First-principles data

the dissociation step O2(ad) → 2 O(ad) on tetragonal WSi2(112) with Si termination and 12.9 × 10¹⁴ preadsorbed O atoms per cm² (surface cell area 1.24 nm²) was studied in RPBE//rev-vdW-DF2 (remark: not checked against measurements; the surface itself rearranges; the layer rearranges into a higher form than its reference, and a lower one may exist; it may split as it lands; may include a further rebuilding of the surface), where its reaction energy (each species adsorbed separately) equals -3.99 eV.
A surface Ga atom (bonded to 4 O, and to N of the adsorbate; 0.8 Å below the adsorbate-free surface's top heavy atom) beside intact adsorbed Hf(NEtMe)4 on a-InGaZnO4 (6.9 OH/nm²) (coverage 0.43 × 10¹⁴ cm⁻²) was studied in PBEsol ΔSCF on r2SCAN+rVV10 geometries (remark: its lab check passed, but had no case like this; one small patch, and a learned potential made the glass; the surface is metastable, as it has a lower form; its calibration, in a metal, may not carry over; at best metastable, as a reacted form is lower), where its core-level Ga 2p3/2 binding energy (from the vacuum level of the adsorbate-free surface, calibrated to one measured line) equals 1121.56 eV.
Within r2SCAN with HSE06 band edges, interstitial tantalum (Ta_i) in ordered In0.5Al0.5P in P-4m2 (remark: a lower state may be missing; a charge may not be stable; a further charge may be stable) is found to have a lowest stable charge of -1 e.
Within ωB97M-V//r2SCAN+rVV10, the reaction OH* + AcOH → OAc* + H2O (surface group's replacement) on hydroxylated wurtzite ZnO(0001), with 5.6 bridging OH per nm² (1.08 nm² cell) (remark: not checked against measurements; the polar slab has an unscreened field; the product isn't quite the equation's) is found to have a reaction energy (from the separated reactants to the separated products) of -0.96 eV, a reaction energy (from the separated reactants to the adsorbed products, before desorption) of -2.06 eV and a desorption energy of the gaseous product of 1.10 eV.